Computed values

rMS-RPBEl gives UCoAl [P6̄2m] a magnetic moment of 0.36 μ_B/atom.
DFT-PBEsol gives Rh4Fe [R-3m] (at 12 GPa) (remark: doubtful) a magnetic moment of 0.48 μ_B/atom.
WC gives NpCuSbO [P4/nmm] (+1.8% shear strain between [110] and [001]) a magnetic moment of 0.82 μ_B/atom.
optPBE-vdW predicts that PrFe2C2 [I4/mmm] has a magnetic moment of 0.00 μ_B/atom.
DFT (LDA) predicts that O [P4₂/mnm] (P = 2 GPa) has a magnetic moment of 0.98 μ_B/atom.
rev-vdW-DF2 predicts that TaWV2S8 [Pmm2] (spins alternating (010) planes) has a magnetic moment of 0.10 μ_B/atom.
optB88-vdW gives HfWVTe₆ [P3m1] a magnetic moment of 0.14 μ_B/atom.
PBEsol+SOC gives CuNb₂O₆ [C2/m] (remark: not the ground state) a magnetic moment of 0.11 μ_B/atom.
DFT-PBEsol gives ReFe₅Ni [R3m] a magnetic moment of 1.18 μ_B/atom.
DFT-PBEsol gives FeNi₄Cd₃ [P4/mmm] (cell parameters taken from FeNi₄Zn₃) a magnetic moment of 0.40 μ_B/atom.
AM05 predicts that BaCuTiH6 [F-43m] (on the lattice of SrCuTiH6) has a magnetic moment of 0.12 μ_B/atom.
DFT-HSE06 gives Cs₂MnF₄ [I4/mmm] a magnetic moment of 0.00 μ_B/atom.
DFT-r2SCAN gives Sr₃Sc₂Cr₂As₂O₅ [I4/mmm] (cell parameters taken from Ba₃Sc₂Cr₂As₂O₅) a magnetic moment of 0.00 μ_B/atom.
rSCAN predicts that FeTa₂Ga₂ [P4/mbm] has a magnetic moment of 0.45 μ_B/atom.
N12 predicts that IrCo6Ni5 [Cmmm] has a magnetic moment of 1.12 μ_B/atom.
DFT (LDA) predicts that ε-Pu [Im3̄m] (remark: not the ground state) has a magnetic moment of 5.58 μ_B/atom.
DFT-r2SCAN gives AgFe2SbTe4 [Aem2] (remark: doubtful: it relaxed to a cell whose proportions differ from the given one's by over 8%) a magnetic moment of 0.00 μ_B/atom.
DFT-r2SCAN gives VIn₃O₆ [R3] (AFM, alternating (101̄1) planes) a magnetic moment of 0.00 μ_B/atom.
SOGGA gives BiCrCl₆ [C2] (spin-parallel state) a magnetic moment of 0.38 μ_B/atom.
vdW-DF2 gives Mn₂IrCo₂CuAl₂ [Fmm2] a magnetic moment of 1.00 μ_B/atom.
OFR2 gives Co₃Ga [Pm3̄m] (ε_biax = +2% in the (001) plane) a magnetic moment of 1.02 μ_B/atom.
WC gives MnGa₂ [P4/mmm] a magnetic moment of 0.47 μ_B/atom.
DFT-PBEsol gives Mn₃Co₄Ga [P4/mmm] a magnetic moment of 1.50 μ_B/atom.
optPBE-vdW predicts that FeNiAu₂ [P4mm] has a magnetic moment of 0.88 μ_B/atom.